Computed values

Calculations on Si substituting for In at the (111) coherent twin boundary in cubic InP (F-43m, no. 216) (a rotation twin, charge +1) with r2SCAN (VASP) (remark: not checked against measurements; uncertain by about 0.005 eV from the potential step across the fault) yield a dopant segregation energy at the site closest to the fault plane, taken from the side of the polar fault with the lower dopant energy, negative values meaning segregation is favored of 0.037 eV and a minimum segregation energy over sites near the planar fault, for the side of the polar fault on which the defect has the lower energy, negative if bound to the fault of -0.010 eV.
With RPBE on r2SCAN geometries, we obtain for Os_Cu at the (111) extrinsic stacking fault in cubic Cu (Fm-3m, no. 225) (remark: not checked against measurements) an E_seg at the site nearest the fault plane, negative for binding of 0.035 eV and a minimum segregation energy among sites near the fault, negative if attractive of 0.013 eV.
With RPBE on r2SCAN geometries, we obtain for Cd substituting for Ru at the (10-12) coherent twin boundary in hexagonal Ru (P63/mmc, no. 194) (remark: not checked against measurements; the reference site may not be converged) a segregation energy E_seg at the fault-plane site with the smaller atomic volume, negative if segregation is favourable of 0.151 eV and a minimum segregation energy among sites near the fault, negative if attractive of -0.639 eV.
With HSE06 on r2SCAN geometries (VASP), we obtain for interstitial hydrogen at an intrinsic stacking fault on the (111) plane of cubic Ge (Fd-3m, no. 227) (charge +1) (remark: not checked against measurements) an E_seg at the most favorable fault site, negative for attraction to the fault of -0.057 eV.